formula  symmetry  case  measured  functional  result
manganese(II) chromate  I41/a  -  Mn0.5Cr0.5O2 (alloy, orthorhombically distorted rutile, CaCl2 type, Pnnm): saturation moment per atom 0.107 μB  r2SCANh  largest atomic moment 2.58 μB; magnetisation 1.05 T; lead of parallel spins over the best other order 5 meV per magnetic atom
Sr2MgMn2Bi2O2  I4/mmm  -  -  r2SCAN  largest atomic moment 4.12 μB; magnetisation 0.00 T; lead of parallel spins over the best other order -341 meV per magnetic atom
BaFe2O4·H2O  Cm  -  -  r2SCAN+rVV10  energy of formation -1.83 eV/atom
BeB2O4  Pna21  -  -  r2SCAN  volume 7.0 Å³/atom
MnRuOs3  P2/m  -  -  r2SCAN  calculated band gap 0.00 eV
BiSc2Se3I3  P21/m  -  -  r2SCAN+D4  net moment 0.00 μB/atom
AgOsO3  Pnma  -  -  r2SCAN  density 10.17 g/cm³; energy above competing phases 103 meV/atom; cohesive energy 4.65 eV/atom
Na2ZrBr6  P21/c  -  -  HSE06  calculated band gap 3.89 eV
cubic BaVO3  -  -  -  PBE  energy of formation -2.66 eV/atom
TiWC2  P63/mmc  -  -  r2SCAN  volume 10.5 Å³/atom
CsCl-type CoBe  -  ISPIN = 1  -  r2SCAN  energy of formation -0.17 eV/atom
RbZn4P3  P4/mmm  -  -  LAK  energy of formation -0.45 eV/atom